Simulation summary

compound & symmetry & case & theory & result \\
\hline
Hg2O5Zn3 & #36 & - & r2SCAN+rVV10 & D_calc 8.23 g/cm^3; signed distance to the hull of all other phases (positive above) 77 meV per atom; cohesion energy 3.18 eV per atom; DOS(EF) 0.01 per eV per atom \\
AgPd3Se (100) & #205 & - & r2SCAN & vacuum work function 4.77 eV \\
MgSc2SiO6 & Pbcm & no spin & r2SCAN+U & D_calc 3.63 g/cm^3 \\
Se7Sn & #2 & - & r2SCAN+rVV10 & V/N 27.2 Å^3/atom \\
BeCu3O5Zn & #105 & - & r2SCAN+U & V/N 10.1 Å^3/atom \\
In2LiO6Ru & #146 & - & r2SCAN & D_calc 6.20 g/cm^3; signed distance to the hull of all other phases (positive above) 77 meV per atom; cohesion energy 4.56 eV per atom \\
Be4SiP4 & P63mc & - & r2SCAN & magnetic moment 0.00 μB/atom \\
NiAl2SiO6 & R3 & (0001) surface & r2SCAN & γ_surf 1.75 J/m^2 \\